Calculated properties

layer of F atoms adsorbed on the (100) surface of CoSi terminated by Co and Si, 5.1 F atoms per nm²; BEEF-vdW on rescaled rev-vdW-DF2 geometries (remark: the same calculation in rev-vdW-DF2 missed its lab check on pure metals; the clean slab may be magnetic); reaction energy per F atom for HF(g) → F* + ½ H₂(g), negative if exothermic: -1.09 eV
layer of atomic F on the Ru/Si-terminated CsCl-type RuSi(110) surface, 9.6 F atoms per nm²; RPBE on rescaled rev-vdW-DF2 geometries (remark: the same calculation in rev-vdW-DF2 missed its lab check on pure metals; metastable, as a structure with another adatom moved lies lower); reaction energy per F atom for HF(g) → F* + ½ H₂(g), negative if exothermic: -0.40 eV